DFT results

| Crystal | Space group | Method | Remark | Result |
|---|---|---|---|---|
| NbWCr2N2 | P4mm | DFT-PBE | doubtful: the average over energy may be far from the value at the Fermi level itself, and can even change the other way | density of states within about 0.2 eV of the Fermi level 0.402 states/eV per atom |
| Sn2GeC | P-4m2 | DFT-PBE | - | density of states within about 0.2 eV of the Fermi level 0.189 states/eV per atom; mean Fermi velocity 3.726 10⁵ m/s |